Computed values

When P1 Ti1 V1 (P-62m) is calculated with r²SCAN, the energy of formation is -1.08 eV per atom. We ran LDA on ordered CdS0.25Te0.75 (C2/m) (remark: doubtful: it includes the strain energy of another functional's geometry) and found that its energy of formation is -0.30 eV per atom. When Hf1 Te6 Ti2 (P-31m) is calculated with r2SCAN+D3(BJ), the energy of formation is -0.87 eV per atom. We ran GGA-PBEsol on N4 Nb1 Zr3 (I4/mmm) and found that its energy of formation is -1.74 eV per atom. When ordered Zr2.5Ti0.5ZnIn2 (I4/mmm) is calculated with LDA (remark: doubtful: it includes the strain energy of another functional's geometry), the energy of formation is -0.33 eV per atom. We ran RPA@r2SCAN on Ag1 In1 Ni1 Pd1 (Pmmm) and found that its energy of formation is -0.20 eV per atom. When Ag4Pt2InAl (P-6m2) is calculated with r2SCAN+SOC, the energy of formation is -0.19 eV per atom. We ran r²SCAN on Ge2 O6 Sn1 (Ima2) and found that its energy of formation is -1.63 eV per atom. When Rh1 Ta1 (P2/m) is calculated with LDA (remark: doubtful: it includes the strain energy of another functional's geometry), the energy of formation is -0.46 eV per atom. We ran PET-OMat-S (machine-learned potential) on C1 Hf2 N2 Ta2 (Imm2) and found that its energy of formation is -1.13 eV per atom. We ran rSCAN on S3 Se3 Sn2 Zr1 (P3m1) (remark: doubtful: it includes the strain energy of another functional's geometry) and found that its energy of formation is -0.85 eV per atom. When La1 Sc2 Zn1 (P4mm) is calculated with PET-OMat-S (machine-learned potential), the energy of formation is -0.11 eV per atom.